First-principles data

We ran ωB97M-V//ωB97X-D3(BJ) on the gas-phase dissociation TeH(NEtMe)⁺ → TeH⁺ + NEtMe (remark: not checked against measurements; the ion is at best metastable) and found that its dissociation energy D_0 is 3.25 eV. When the cyclopentadiene/Mo(321) adsorption system is calculated with optB88-vdW//rev-vdW-DF2 (remark: the same calculation in rev-vdW-DF2 missed its lab check on binding energies), the G<sub>ads</sub> (harmonic), 10 Pa, 200 °C is -1.18 eV, the G<sub>ads</sub> (harmonic), 10 Pa, 300 °C is -0.90 eV and the G<sub>ads</sub> (harmonic), 10 Pa, 400 °C is -0.63 eV. When Mo on Ge's site in alpha-quartz GeO2 in P3121 is calculated with r²SCAN with HSE06 band edges (remark: a further charge may be stable), the maximum stable charge state is 2 e and the lowest thermodynamically stable charge state is 0.00 e. We ran r²SCAN+rVV10 on CF<sub>4</sub> on the TiN(111) surface passivated by 1 ML of oxygen in the next nitrogen lattice sites, a third of it O-H groups and the rest bare O (coverage 1.08 per nm², intact) (remark: not checked against measurements; an idealized termination) and found that its adsorption energy E<sub>ads</sub> (negative = exothermic) is -0.29 eV. We ran LAK on r²SCAN geometries on an O atom (bonded to 1 In, 1 Ga and 2 Zn; 3.27 Å from the defect) at interstitial H (charge -1; as H on metal; nearest metals Zn at 1.6 Å, Ga at 1.9 Å, Zn at 2.7 Å, Zn at 3.0 Å and Zn at 3.6 Å) in amorphous InGaZnO<sub>4</sub> (remark: such values missed their lab check; a learned potential made the glass; usually not the lowest form at this charge) and found that its oxygen-17 quadrupolar coupling C_Q is -2.69 MHz. We ran r2SCAN on cleavage fracture along a (111) sheet of N_i defects in aluminum in Fm-3m, #225 (3.63 N per nm² or 1 per 4 primitive cells of the plane, neutral cell, cut between atomic planes 2.30 Å apart, with N on the relaxed surface after cleaving) and found that its N Bader charge is -2.30 e, its d<sub>min</sub>(N-Al) is 1.826 Å and its vertical position of N with respect to the outermost host atom (positive outward) is 0.72 Å. When gaseous TiCpMe2 (name: (cyclopentadienyl)dimethyltitanium) is calculated with binary-encounter-Bethe (BEB) theory on Hartree-Fock orbitals with an ωB97M-V threshold (remark: not checked against measurements; Hartree-Fock's electronic state may differ from DFT's), the peak total electron-impact ionisation cross-section is 21.2 Å² and the electron energy at the ionization cross section maximum is 71 eV. When the reaction [C4H12NSi]* + Mo(cht)(CO)3 → [C4H12NSi]Mo(cht)(CO)2* + CO (Mo(cht)(CO)3 = tricarbonyl(cycloheptatriene)molybdenum) at a full inhibitor layer of bis(dimethylamino)dimethylsilane (bound by SiMe2(NMe2)2 + H* → SiC4H12N* + C2H7N; 1.8 per nm²) on OH-terminated amorphous Al<sub>2</sub>O<sub>3</sub> (7.2 OH nm⁻²) (1.11 nm² cell) is calculated with r²SCAN+rVV10 (remark: a spectator ligand has slipped on or left its metal; an unconfirmed saddle; one patch of a glass that a learned potential made; the slab has a lower form), the reacting Mo···N separation at the transition state is 2.35 Å and the reacting Mo···C separation at the transition state is 2.96 Å. When SiCl3OC(CH3)(CHC(CH3)(O)) adsorbed on Si-terminated MnP-type RhSi(011) (axes b < a < c) is calculated with r²SCAN+rVV10//rev-vdW-DF2 (remark: the same calculation in rev-vdW-DF2 missed its lab check on binding energies; a lower, chelated state may have been missed), the G<sub>ads</sub> (harmonic), 10 Pa, 200 °C is -0.89 eV, the G<sub>ads</sub> (harmonic), 10 Pa, 300 °C is -0.58 eV and the G<sub>ads</sub> (harmonic), 10 Pa, 400 °C is -0.27 eV. When a top Ni atom (originally bonded to 5 O) carrying 1 OCH3 (the surface has 1 H on its O atoms) on pristine NiO(100) surface (1.38 nm² cell) is calculated with r²SCAN+rVV10, the atoms-in-molecules (AIM) Bader charge of Ni is 1.26 e, the total Bader charge of the ligands is -0.65 e, the outward displacement of the Ni atom is 0.22 Å, the shortest bond distance from the Ni atom to the surface is 2.10 Å and the number of surface bonds retained by the Ni atom is 4. When B on the Ge site (BGe) in zinc-blende Ge<sub>0.5</sub>Si<sub>0.5</sub> in F-43m, #216 (ordered model, charge -1, no free-carrier scattering, 1e20 defects/cm³, 300 K, relaxation-time approximation) is calculated with r²SCAN + T-matrix and Boltzmann transport (remark: this method missed its lab check on dopants that give free carriers; the real, disordered material conducts heat much less well), the cut-off frequency below which phonon modes account for 50% of the lattice heat conduction is 1.7 THz and the cutoff phonon mean free path for 50% accumulation of κ<sub>lat</sub> is 920 nm. We ran r²SCAN+rVV10 on a slab model of the monoclinic Hf<sub>0.5</sub>Zr<sub>0.5</sub>O<sub>2</sub> (011) surface (P21/c, free-standing, 8 cation layers) (Hf and Zr in alternate planes, with 3 × (O replaced by 2 F) on each face per 38 Å² cell) (remark: not checked against measurements) and found that its bulk-referenced out-of-plane strain between cation planes 7 and 8 (labeled from the higher-vacuum-level side) is 10.3 %. We ran r²SCAN-D4//ωB97X-D3(BJ) on the gas-phase reaction Mo(CO)5 + Si(OH)2(OSiH3)2 → MoH(OSi(OH)(OSiH3)2)(CO)5 (second reactant: a molecular model of a geminal silanol; surface modeled: silica) (remark: not checked against measurements) and found that its 298 K activation enthalpy for the singlet channel measured from the separated-reactant asymptote is 59.2 kJ/mol. We ran optB88-vdW//rev-vdW-DF2 on MoO(HCl)NCl<sub>3</sub> on β-Mo<sub>2</sub>N(001) with both Mo and N atoms in the terminating layer (remark: the same calculation in rev-vdW-DF2 missed its lab check; some starts fell apart, so it may be short-lived) and found that its formation energy referenced to solid Mo and gas-phase HCl, NH<sub>3</sub>, H<sub>2</sub>O and H<sub>2</sub> is -5.91 eV. When the reaction of HF with Si(OH)<sub>3</sub>–OSiF<sub>3</sub> (model compound for SiO<sub>2</sub>) that cleaves the Si–O linkage in aqueous solution (3 further explicit waters, etchant at 1 mol/L, associative path) is calculated with ωB97M-V/C-PCM//B3LYP-D4 (remark: this method missed its lab check), the free energy of the pre-reaction complex with respect to the isolated reactants at 25 °C is 26.7 kJ/mol, the free energy of activation from the separated reactants to the first transition state at 25 °C (Si–F bond formation with 2 hydrogen transfers) is 50.4 kJ/mol, the relative Gibbs energy of the intermediate adduct (25 °C, separated reactants taken as zero) is 27.7 kJ/mol, the ΔG(TS2, Si–O cleavage + H transfer) vs. separated reactants at 25 °C is 51.1 kJ/mol and the Gibbs free energy change from the separated reactants to the product complex at 25 °C is 7.6 kJ/mol. We ran LAK on r²SCAN geometries on a Zn atom (bonded to 4 O; 2.49 Å from the defect) at an O vacancy holding two H (charge 0; as two H on metals; the missing O was bonded to 1 In, 1 Ga and 2 Zn; nearest metals Ga at 1.8 Å, Zn at 1.8 Å, Zn at 2.5 Å, In at 2.9 Å and Zn at 3.5 Å) in amorphous In-Ga-Zn oxide (In:Ga:Zn = 1:3:6) (remark: such values missed their lab check; a learned potential made the glass; includes a lasting rearrangement of the glass) and found that its zinc-67 quadrupolar coupling C_Q is -18.2 MHz. When a Si atom (bonded to 2 N and 2 C) of intact adsorbed SiMe2(NMe2)2 on bare C54-TiSi2(001) (coverage 0.64 per nm²) is calculated with PBEsol ΔSCF on r²SCAN+rVV10 geometries (remark: not checked against measurements; the thin slab distorts; the surface is metastable, as it has a lower form; the hole is probably overscreened in this small cell), the core-level Si 2p3/2 binding-energy shift (relative to Si bonded to 2 N and 2 C in gaseous SiMe2(NMe2)2, after adding the adsorbate-free surface's work function) is -0.03 eV. When Si-terminated PtSi(011) with an adsorbed F atom (axes b < a < c) is calculated with detailed balance with unit sticking on optB88-vdW//rev-vdW-DF2 (remark: the same calculation in rev-vdW-DF2 missed its lab check on binding energies), the log10 of the desorption rate constant in s⁻¹ at 200 °C is -45.0, the log10 of the desorption rate constant in s⁻¹ at 300 °C is -34.6 and the log10 of the desorption rate constant in s⁻¹ at 400 °C is -27.3. When the second saddle point along the reaction path for Al–O bond rupture by NH<sub>3</sub> in water-solvated Al(OH)<sub>2</sub>(H<sub>2</sub>O)-OAl(OH)<sub>2</sub>(H<sub>2</sub>O) (cluster model for Al<sub>2</sub>O<sub>3</sub>) (3 further explicit waters, etchant at 1 mol/L, a path on which the metal first binds the new group; at this point: Al-O breaks) is calculated with ωB97M-V/SMD//B3LYP-D4, the Wiberg bond index of the Al–O bond to the leaving group is 0.12, the IAO-derived charge of the aluminum center is 1.51 e and the q<sub>IAO</sub>(leaving O) is -0.95 e. We ran r²SCAN+rVV10 on a freestanding anatase (I41/amd) TiO<sub>2</sub> (101) slab with 4 cation layers (2×1 cell, with 2 × (O added as a peroxide) on each face per 39 Å² cell) (remark: not checked against measurements) and found that its ECN of cation layer 1 from each surface, averaged over the two sides is 6.2 and its ECN of cation layer 2 from each surface, averaged over the two sides is 5.9. When Nb on Si's site in 4H-SiC in P63mc (4H polytype, quasi-cubic (k) Si site, charge +1) is calculated with r²SCAN + T-matrix (remark: not checked against measurements; the defect's scattering is probably a little low; a weak resonance can come from the cell's size), the frequency of resonant phonon scattering is 4.6 THz. We ran PBEsol on Zn/Hf co-substituted wurtzite GaN with cation-site fractions of 16.7% Zn and 16.7% Hf ((0001) film at 0% biaxial strain, one quasi-random Ga32Zn8Hf8N48 cell) (remark: not checked against measurements) and found that its longitudinal acoustic velocity along c (open circuit) is 6.31 km s⁻¹. When the Mg-vacancy pair (MgAl–VAl) in aluminum nitride (in its lowest form at each charge) is calculated with HSE06 (remark: the spin is unsure; its two charges lie on unlike sites or axes; not checked against measurements), the acceptor ionization energy (0/-) is 1.49 eV, the pressure coefficient of the (0/-1) transition level relative to the valence band maximum is -11 meV/GPa and the d(E<sub>C</sub> − E<sub>T</sub>)/dp, 0/-1 level is 55 meV/GPa. When the gas-phase dissociative electron attachment e⁻ + In(MeCp)Me2 → InMe2⁻ + MeCp is calculated with B2GP-PLYP-D3(BJ)//ωB97X-D3(BJ) (remark: not checked against measurements), the 0 K thermochemical threshold energy is 1.39 eV.